Formula  Symmetry  Theory  Formation energy [eV per atom]
Ir$_3$W$_2$Zn  P4/mmm, no. 123  GGA-PBEsol  -0.3